A C atom (bonded to H, N and C; one of 2 alike) of intact adsorbed pyridine on F-terminated amorphous HfO2 (6.7 F nm⁻²) (0.84 nm⁻² coverage) was studied in r2SCAN ΔSCF on r2SCAN+rVV10 geometries (remark: its lab check passed, but had no case like this; one small patch, and a learned potential made the glass; the surface is metastable, as it has a lower form), where its C 1s XPS peak position on a binding-energy scale zeroed at the adsorbate-free surface's vacuum level and calibrated with one measured line equals 291.61 eV.
Within r2SCAN+rVV10, the reaction Hacac → acac* + H* (by O-H scission; Hacac = acetylacetone (enol)) on Ru(0001) surface covered by disordered RuO2 with 3.8 OH/nm² (Ru native-oxide model) (slab cell with a surface area of 1.57 nm²) (remark: this method missed its lab check on barriers; a lower path may exist; one patch of a glass that a learned potential made) is found to have an activation energy Ea referenced to the adsorbed state of 0.44 eV and an ETS relative to the separated reactants of -0.99 eV.
A Si-for-Ga substitution (Si_Ga) in GaAs (gallium arsenide) (1×10²⁰ cm⁻³ of defects in the +1 charge state, neglecting phonon-carrier scattering) was studied in r2SCAN + T-matrix and Boltzmann transport (remark: this method missed its lab check on dopants that give free carriers; the defect's scattering is probably a little low), where its 300 K lattice thermal conductivity with phonon MFPs boundary-limited to 20 nm equals 6.31 W m⁻¹ K⁻¹, its 300 K lattice thermal conductivity with phonon MFPs boundary-limited to 100 nm equals 13.4 W m⁻¹ K⁻¹ and its 300 K lattice thermal conductivity with phonon MFPs boundary-limited to 1000 nm equals 24.9 W m⁻¹ K⁻¹.
Within HSE06, a Be-for-C substitution (Be_C) in 4H-silicon carbide (ground-state structure at each charge state q) (remark: the same atoms are lower as another defect; it may have changed its form; not checked against measurements) is found to have a (-1/-2) charge transition level above the VBM at +2% biaxial strain in the (001) plane of 2.180 eV.
Within LDA, Mg-Ta co-doped wurtzite AlN with 16.7% Mg and 8.33% Ta on the cation sites ((0001) thin film under +1% biaxial strain, one quasirandom Al36Mg8Ta4N48 supercell, monodomain state) (remark: not checked against measurements) is found to have a piezoelectric stress coefficient e33 of 2.30 C/m2, a piezoelectric stress coefficient e31 of -0.59 C/m2, a piezoelectric stress coefficient e15 of -0.25 C/m2 and a piezoelectric modulus e31,f of a laterally clamped film of -1.72 C/m2.
the reaction SiCl3(OH)(g) + e⁻ → SiCl3⁺(g) + OH(g) + 2e⁻ was studied in B2GP-PLYP-D3(BJ)//ωB97X-D3(BJ) (remark: not checked against measurements), where its reaction threshold energy from thermochemistry at 0 K equals 13.30 eV.
The reaction SiH4(g) → SiH3* + H* (dissociative adsorption) at the two atoms of one dimer (bare Ge and bare Ge) on adsorbate-free Ge(001)-(2×1) strained biaxially by +1.5% in the surface plane (lateral cell area of 2.64 nm²) was studied in r2SCAN+rVV10 (remark: this method missed its lab check on barriers), where its Ea (relative to the adsorbed state) equals 0.53 eV, its ETS relative to separated reactants equals 0.16 eV, its Ea,rev equals 1.71 eV and its ΔE‡_overall, largest rise from any state to a subsequent one equals 0.53 eV.
Within r²SCAN, a free-standing 0.98 nm diameter [111] nanowire of Ta (Im-3m) (12 atoms per repeat, 300 K, current along the wire, by projection on atomic spheres) (remark: magnetic here, unlike the bulk, perhaps spuriously; functionals differ widely on its moments) is found to have a ballistic conductance fraction at undercoordinated sites of 85.0 %.
Within r²SCAN, the Sr–N complex (Sr_Hf–N_O) in HfZrO4 (HZO) (Pc, no. 7) (polar orthorhombic phase, Hf and Zr in alternate (001) planes, charge 0, at a 3-fold site of O, C1 symmetry, atom: the defect's N, with 1 O, 1 Hf, 1 Zr and 1 Sr as neighbours) is found to have an ωE (stiffest axis, all other atoms clamped) of 772 cm⁻¹, a ν̃_E (intermediate-stiffness axis, all other atoms fixed) of 606 cm⁻¹ and an Einstein-oscillator wavenumber ν̃_E for one atom vibrating along its axis of smallest force constant in an otherwise rigid lattice of 343 cm⁻¹.
Within r2SCAN-D4//ωB97X-D3(BJ), the reaction WF4(NH2)(g) + e⁻ → WF4⁺(g) + NH2(g) + 2e⁻ (remark: not checked against measurements) is found to have a reaction threshold energy from thermochemistry at 0 K of 12.37 eV.
Within LAK on r2SCAN geometries, a Ga atom (bonded to 5 O; 3.51 Å from the defect) at an O vacancy (charge 0; the missing O was bonded to 3 In and 1 Ga; nearest metals Ga at 1.7 Å, In at 2.0 Å, In at 2.5 Å, In at 2.7 Å and In at 3.2 Å) in a-InGaO (In:Ga = 1:1) (remark: such values missed their lab check; a learned potential made the glass; it may ionize in a larger cell) is found to have a quadrupole interaction constant C_Q of the ⁷¹Ga nucleus of 18.3 MHz.
aqueous [Bi(NH3)2(OH)(H2O)3]²⁺ (roughly octahedral, singlet) was studied in B3LYP-D4/C-PCM with no outer waters, where its maximum harmonic vibrational wavenumber equals 3837 cm⁻¹.